SOGGA run on Hf4O(110) surface [Fdd2, No. 43], 14.9-Å-thick slab finished: WF = 3.42 eV
HSE06 hybrid DFT run on RbTlIn2I2Cl2 [P2/m] (remark: doubtful) finished: reciprocal of the direction-averaged inverse hole effective mass = 0.407 mₑ
AM05 run on PtPd8Sn2, (001) slab, about 12 Å thick, orientation given in the ordered crystal's axes, with nickel in place of the outermost palladium finished: net magnetization = 0.12 Bohr magnetons per atom
r2SCAN meta-GGA run on Sn2S3Te, N_{S} (site 2 of 3) in a sheet, sublattice concentration 1/18 finished: substitution energy E_sub = 2.29 eV
HSE06 hybrid DFT run on Hf7CrZn4N4 [Cm] finished: net magnetization = 0.11 Bohr magnetons per atom
PET-MAD-S 1.6 (machine-learned potential) run on CaIn2SnBi2 [Pmc21, No. 26] (remark: doubtful: it relaxed to a cell whose proportions differ from the given one's by over 8%) finished: mean atomic volume = 30.5 Å3/atom
DFT-LDA run on V7Pt [Im-3m, No. 229], Pd_{Pt}, sublattice concentration 1/4 (remark: doubtful: it includes the strain energy of another functional's geometry) finished: substitution energy E_sub = 1.25 eV
DFT-LDA run on Sc5In2GaN8 [Cm, No. 8], neutral In_{Sc} (site 3 of 5), 32 atoms/cell finished: calculated maximum gap around the Fermi energy = 1.378 eV, calculated gap between the highest occupied and lowest unoccupied levels = 1.378 eV
HSE06 hybrid DFT run on MgHg3Zn2Te6 [P3m1, No. 156], Ga_{Hg} (site 1 of 3), sublattice concentration 1/9 finished: calculated maximum gap around the Fermi energy = 0.506 eV, calculated gap between the highest occupied and lowest unoccupied levels = 0.000 eV
r2SCAN meta-GGA run on MgLa2Sn9 [P4/mmm], Pb substituting for Sn (site 3 of 4), 1 in 18 finished: substitution energy E_sub = 0.03 eV
HSE06 hybrid DFT run on Cd6Zn2Se5Te3 [P3m1, No. 156], As_{Se} (site 2 of 5), sublattice concentration 1/15 finished: calculated maximum gap around the Fermi energy = 1.035 eV, calculated gap between the highest occupied and lowest unoccupied levels = 0.000 eV
DFT (PBEsol) run on Ca3Al3Si2TaO14 [P321, No. 150], Cd_{Al}, sublattice concentration 1/9 finished: substitution energy E_sub = 7.42 eV
HSE06 hybrid DFT run on BaMgS2(001) surface [Pnma, No. 62], 13.8-Å-thick slab (remark: doubtful: the cell's symmetry or starting geometry may have kept it from a lower structure) finished: calculated electronic band gap = 3.22 eV
r2SCAN meta-GGA run on Sn2AsTe [R3m, No. 160] finished: lattice parameter a = 4.133 Å, unit-cell edge length c = 23.42 Å, theoretical density = 6.327 g/cm^3, mean nearest-neighbor separation = 2.879 Å, minimum distance between any two atoms = 2.782 Å
PBEsol+SOC run on ErCo2Si2 [I4/mmm] finished: calculated electronic band gap = 0.00 eV
vdW-DF-C09 run on KSrBr3 [Cmcm, No. 63] finished: electron band mass = 0.35 mₑ
rev-vdW-DF2 run on ScAgZrSe4 [Imma, No. 74], Al_{Sc}, sublattice concentration 1/4 (remark: doubtful: it includes the strain energy of another functional's geometry) finished: substitution energy E_sub = 2.49 eV
SevenNet-l3i5+D3(BJ) (machine-learned potential) run on Ba2Sr3Au2O8 [Fmm2, No. 42] finished: polycrystalline transverse sound velocity = 2.126 km/s, Debye temperature (elastic) = 280.1 K
HSE06 hybrid DFT run on willemite-II Si3N4, neutral V_{Si}, 28 atoms/cell finished: calculated maximum gap around the Fermi energy = 2.903 eV, calculated gap between the highest occupied and lowest unoccupied levels = 1.601 eV, net spin magnetization integrated over the cell = 4 μB, largest on-site spin moment = 0.511 μB [experiment: undoped Si3N4 (amorphous): band gap = 5.0 eV (approximate value)]
DFT (PBEsol) run on Zr2Nb2BiSb [Cmcm, No. 63] finished: formation enthalpy = -0.41 eV/atom
r2SCAN meta-GGA run on Co2Pd3Ni [Cm, No. 8], Zn_{Ni}, sublattice concentration 1/6 (remark: doubtful: the cells may differ in a second way, such as a distortion that only some of them made, so their differences needn't come from the stated change) finished: substitution energy E_sub = -0.80 eV
HSE12s run on wurtzite-stannite Cu2ZnGeS4, Ir_{Ge}, sublattice concentration 1/4 finished: calculated maximum gap around the Fermi energy = 0.803 eV, calculated gap between the highest occupied and lowest unoccupied levels = 0.803 eV, net spin magnetization integrated over the cell = 1 μB, largest on-site spin moment = 0.434 μB [experiment: undoped Cu2ZnGeS4 (wurtz-stannite, Pmn21): band gap = 2.25 eV (direct)]
r2SCAN meta-GGA run on Li2TlI3 [P-4m2] finished: calculated maximum gap around the Fermi energy = 3.299 eV, calculated gap between the highest occupied and lowest unoccupied levels = 3.299 eV
rVV10 run on Ga3Se2S [P3m1, No. 156], P_{Se} (site 4 of 4), sublattice concentration 1/12 (remark: doubtful) finished: net spin magnetization integrated over the cell = 0.250 μB, largest on-site spin moment = 0.061 μB